Computed values

| crystal | case | method | remark | result |
|---|---|---|---|---|
| NClBr + Br⁻ channel of DEA to gaseous NClBr2 | - | CCSD(T)//ωB97X-D3(BJ) | not checked against measurements | thermodynamic threshold (T = 0 K) -2.15 eV |
| amorphous multicomponent oxide with In, Ga and Zn cations in a mole ratio of 3:1:2 | O atom (neighbours Ga at 1.88 Å (which has 3 O), Zn at 1.96 Å (4 O), In at 2.24 Å (5 O), Zn at 2.31 Å (4 O); 2.24 Å from the defect) at an O vacancy (charge 0; the missing O was bonded to 2 In, 1 Ga and 1 Zn; nearest metals Ga at 1.5 Å, In at 1.9 Å, Zn at 2.0 Å, In at 2.6 Å and Ga at 3.0 Å), broadened by 1 eV, energy scale aligned to the experimental peak of ZnO | LAK with a full core hole on r2SCAN geometries | such values missed their lab check; a learned potential made the glass | O K-edge onset energy (σ = 0.25 Mb) 531.57 eV; spectral centroid Ec of the oxygen K-edge absorption in the range 528 to 548 eV 538.38 eV; energy position of peak 1 of 3 in the O K-edge X-ray absorption near-edge structure 533.3 eV; energy of the 2nd of 3 peaks in the O K-edge XANES 537.2 eV; O K-edge XAS peak energy E_peak (3rd of 3) 544.0 eV |
| underdense amorphous InGaZnO4 of density 4.75 g/cm³ | O atom (bonded to 2 In and 1 Zn; 3.94 Å from the defect) at interstitial H (charge -1; as H on metal; nearest metals Ga at 1.7 Å, Zn at 1.7 Å, Zn at 3.4 Å, In at 3.6 Å and Zn at 3.6 Å) | HSE06 on r2SCAN geometries | such values missed their lab check; a learned potential made the glass; usually not the lowest form at this charge | electric quadrupole coupling constant C_Q of the O-17 nucleus 4.98 MHz |
| surface reaction C2H2* → CHC* + H* on the Al-terminated γ-TiAl(110) surface | - | harmonic transition-state theory on r2SCAN+rVV10//rev-vdW-DF2 | the same calculation in rev-vdW-DF2 missed its lab check on barriers; the slab's lower magnetic state isn't used | log10 kf(200 °C) in s⁻¹ 8.4; log10 kf(300 °C) in s⁻¹ 9.3; log10 kf(400 °C) in s⁻¹ 9.9; log10(k_rev/s⁻¹) at 300 °C, per site at unit coverages 5.3; common logarithm of the reaction probability per molecule striking the surface from the gas at 300 °C 0.0 |
| reaction Ru(tmm)(CO)3* → Ru(tmm)(CO)2* + CO* on Ru(0001) precovered with 5.0 O per nm² | 1.59 nm² cell, tmm: trimethylenemethane | RPBE//rev-vdW-DF2 | the clean surface's value is doubtful | change in transition-state energy from the clean surface, with both energies relative to the gas 0.75 eV |
| *AlH2(CH3O) → *AlH2 + *CH3O on the Al-terminated (110) facet of Al3Ta | - | rev-vdW-DF2 | this method puts whole depositions too far uphill | ΔE of reaction with adsorbates at infinite separation 0.66 eV |
| amorphous In-Zn oxide (In:Zn = 2:1) | In atom (bonded to 6 O; 3.52 Å from the defect) at an O vacancy holding two H (charge 0; as two H on metals; the missing O was bonded to 4 In; nearest metals In at 2.1 Å, In at 2.2 Å, In at 2.7 Å, In at 3.0 Å and In at 3.5 Å) | r²SCAN | such values missed their lab check, which had only other elements; a learned potential made the glass; the structure isn't a minimum in HSE06 | ¹¹⁵In NQCC (C_Q) -230 MHz; asymmetry ηQ of the quadrupole coupling tensor 0.88 |
| CH3CH(CH)NC(CH3)N* on Co(0001) | - | r2SCAN+rVV10//rev-vdW-DF2 | the same calculation in rev-vdW-DF2 missed its lab check | formation energy relative to CH4(g), NH3(g) and H2(g) 5.08 eV |